Simulation summary

(010) orthorhombic tantalum molybdenum nitride Ta$_3$Mo$_8$N$_{18}$ surface (Amm2, #38) | DFT (r2SCAN) | surface energy γ 2.3 J/m2
trigonal SrAlGeH (P3m1, #156) | hybrid DFT (HSE06) | computed min. direct gap 1.78 eV | computed E$_g$ (with SOC) 1.17 eV
(170) orthorhombic titanium vanadium boride TiVB$_3$ surface (Cmcm, #63) | DFT (r2SCAN) | surface energy γ 3.5 J/m2
monoclinic magnesium scandium nitride MgSc$_5$N$_6$ (C2/m, #12) | DFT (r2SCAN) (remark: 100% if the elements aren't told apart) | surface area fraction of the dominant form on the equilibrium crystal shape 67 %
orthorhombic vanadium silicide V$_4$Si$_9$ (C222, #21) | DFT (r2SCAN) | V/N 13 Å3/atom
Ag2BeSiO4 (Pca21) | DFT (r2SCAN) | V/N 11 Å3/atom
orthorhombic rubidium gadolinium scandium oxide Rb$_5$Gd$_2$Sc$_3$O$_{10}$ (Cmcm, #63) | r2SCAN+rVV10 | incompressibility 99 GPa
tetragonal SrThSc$_2$PtGeN (P4/nmm, #129) | DFT (r2SCAN) | elastic shear modulus 46 GPa | modulus of elasticity in tension 117 GPa
monoclinic Bi$_3$SbS$_6$ (Pc, #7) | r2SCAN+rVV10 | ionisation energy of a hydrogen-like donor 1.1 meV | effective donor Bohr radius a$_D$ 82.7 angstrom | static permittivity ε$_s$ in the screened Coulomb potential of a point charge 79.4
hexagonal calcium iridium germanide Ca$_2$IrGe$_3$ (P6/mmm, #191) | DFT-PBEsol | computed band gap 0.0 eV
hexagonal Cs$_3$Bi$_7$O$_9$Te$_3$ (P6$_3$cm, #185) | DFT (r2SCAN) | computed min. direct gap 1.74 eV
tetragonal lithium beryllium oxide Li$_2$BeO$_2$ (I$\bar{4}$2d, #122) | DFT (r2SCAN) | net spin moment 0.0 Bohr magnetons per atom
ZnSiSb2 (I-42d) | hybrid DFT (HSE06) | net spin moment 0.0 Bohr magnetons per atom
tetragonal niobium selenide NbSe (I4$_1$md, #109) | r2SCAN+rVV10 | V/N 18 Å3/atom
rhombohedral titanium niobium nitride Ti$_7$Nb$_2$N$_9$ (R$\bar{3}$m, #166) | DFT (r2SCAN) | density ρ 6.13 g cm⁻³ | energy above the lowest-energy combination of other phases 5 meV per atom | cohesive energy of the solid 6.73 eV/atom | density of states at the Fermi energy 0.42 per eV per atom
(001) tetragonal barium tin ruthenium oxide Ba$_4$Sn$_2$RuO$_{10}$ surface (I4/mmm, #139) | DFT (r2SCAN) (remark: on (001), O next to Ba, H to O) | r2SCAN final-state (FS) energy of H$_2$O split into neighbouring adsorbates -0.83 eV
orthorhombic Zr$_2$O(AsO$_4$)$_2$ (Cmce, #64) | r2SCAN0 | ΔH$_f$ -2.5 eV/atom
trigonal Sr$_2$(SeO$_4$)$_2$·H$_2$O (P3$_1$21, #152) | DFT (r2SCAN) | V/N 14 Å3/atom
CuAl2O3(OH) (P21/m) | r2SCAN+D4 | V/N 9 Å3/atom
(110) tetragonal lithium calcium zinc nitride LiCa$_2$ZnN surface (P4/mmm, #123) | DFT (r2SCAN) | surface energy γ 0.5 J/m2
trigonal copper beryllium oxide Cu$_{13}$BeO (P$\bar{3}$m1, #164) | DFT (r2SCAN) | V/N 11 Å3/atom
(11$\bar{2}$2) hexagonal calcium nickel copper arsenide Ca$_6$NiCu$_5$As$_6$ surface (P$\bar{6}$2m, #189) | DFT (r2SCAN) | r2SCAN molecular adsorption energy of CH$_4$ -0.18 eV
orthorhombic sodium gold oxide Na$_5$AuO$_3$ (Ibam, #72) | DFT (r2SCAN) | ΔH$_f$ -1.2 eV/atom
monoclinic neodymium thulium sulfide NdTm$_3$S$_6$ (P2$_1$/m, #11) | hybrid DFT (HSE06) (remark: 4f levels left out) | computed min. direct gap 1.79 eV